DFT results

the reaction SiH3Br* → SiH3* + Br* on Si-terminated TaSi2(10-12)
functional: rev-vdW-DF2
remark: this method missed its lab check; it probably has a faster way to split
reaction barrier measured from the adsorbed reactant: 0.29 eV
transition-state energy relative to the gas-phase reactant: -0.07 eV

the reaction Ru(chd)(CO)3* → Ru(chd)(CO)2* + CO* on Ru(0001) precovered with 1.3 chd per nm², 1.59 nm² cell, chd: 1,3-cyclohexadiene
functional: r²SCAN+rVV10//rev-vdW-DF2
remark: the same calculation in rev-vdW-DF2 missed its lab check on clean surfaces' barriers; the search may have missed a lower arrangement of the layer
reaction barrier measured from the adsorbed reactant: 0.56 eV
transition-state energy relative to the gas-phase reactant: -3.79 eV
change in transition-state energy from the clean surface, with both energies relative to the gas: 0.37 eV

the reaction SiCl2F* → SiClF* + Cl* on Si-terminated NbSi2(10-12)
functional: rev-vdW-DF2
remark: this method missed its lab check
reaction barrier measured from the adsorbed reactant: 0.13 eV

the reaction O2* → 2 O* on Cu(111)
functional: r²SCAN+rVV10//rev-vdW-DF2
remark: the same calculation in rev-vdW-DF2 missed its lab check
reaction barrier measured from the adsorbed reactant: 0.12 eV
transition-state energy relative to the gas-phase reactant: -1.04 eV